We ran r2SCAN+rVV10 on Sn3S (Pmm2) and found that its net spin moment is 0.00 μ_B/atom.

We ran r²SCAN on KSnAs (P63mc) and found that its net spin moment is 0.00 μ_B/atom.

We ran r²SCAN on dilithium cyanamide (I4/mmm) and found that its net spin moment is 0.00 μ_B/atom.

We ran HSE06+D3 on CuBe2AlTe4 (I-42m) and found that its net spin moment is 0.00 μ_B/atom.

We ran r²SCAN on BaAg2Au4 (I4/mmm) and found that its net spin moment is 0.00 μ_B/atom.

When CaPr2Cu4P4 (C2/m) is calculated with r²SCAN (remark: 4f moments left out), the net spin moment is 0.00 μ_B/atom.

We ran r2SCAN+U on CrSnAsO6 (P42nm) and found that its net spin moment is 0.00 μ_B/atom.

When InAl7N8 (Cm) is calculated with r2SCANh, the net spin moment is 0.00 μ_B/atom.

We ran r²SCAN on Sc2BiO (P4/nmm) and found that its net spin moment is 0.00 μ_B/atom.

When Ti4AgIn (Cmmm) is calculated with r²SCAN, the net spin moment is 0.00 μ_B/atom.

When Hg3V2O8 (Cmce) is calculated with HSE06, the net spin moment is 0.00 μ_B/atom.

We ran r²SCAN on Mg3Rh4Al (Im-3m) and found that its net spin moment is 0.00 μ_B/atom.